DFT results

1. clean GaN(10-10), ordered monolayer of the carboxylic acid C12H22O2 (R-COOH → RCOO* + H*, R = undec-10-enyl, H* on a surface anion): BEEF-vdW on rev-vdW-DF2 geometries (remark: this kind of calculation missed its lab check) most favourable monolayer density in terms of energy per molecule (of 2.43, 3.04 and 4.06) 2.43 molecules/nm²